First-principles data

rock-salt LiCl (Fm-3m), -0.8% uniaxial strain along [001]; GGA-PBEsol; static dielectric constant: 11.2; vs expt.: unstrained LiCl (Fm-3m): static permittivity 11 (single crystal, 293 K, at 1 MHz)
trigonal PbSbAsO6 (P312, #149), ε_biax = +1% in the (0001) plane; GGA-PBE; static dielectric constant: 19.4
YOBiS2 (P4/nmm); PBE+D3(BJ) (remark: doubtful); static dielectric constant: 67.5
AlBP2 (P-4m2); RPBE+D3 (remark: doubtful); static dielectric constant: 10.9
layered hexagonal AlN; GGA-PBE; static dielectric constant: 34.2; vs expt.: AlN (wurtzite, P63mc): static permittivity 9 (at 1 MHz)
trigonal KAuSeO6 (P312, #149), at 12 gigapascals; GGA-PBE; static dielectric constant: 8.0
monoclinic Cs3KAg2As2 (cesium potassium silver arsenide) (Pm, #6); GGA-PBE (remark: doubtful); static dielectric constant: 13.8
willemite-II Si3N4 (I-43d, #220), shear strain of +2.25% between the [001] and [110] directions; GGA-PBE; static dielectric constant: 9.4; vs expt.: unstrained Si3N4 (phase not stated): static permittivity 7 (298 K)
hexagonal Zn2InAlO5 (zinc indium aluminum oxide) (P63/mmc, #194), ε_biax = +2% in the (0001) plane; GGA-PBEsol; static dielectric constant: 10.6
Mg2ZnO3 (P-3m1), -1.5% uniaxial strain along [0001], other dimensions held; GGA-PBEsol; static dielectric constant: 13.1
LiBeAs (P4/nmm), +1.5% biaxial strain in the (110) plane; GGA-PBE; static dielectric constant: 16.8
Li2HCl (R-3m), +3% uniaxial strain along [1-100]; r²SCAN; static dielectric constant: 23.8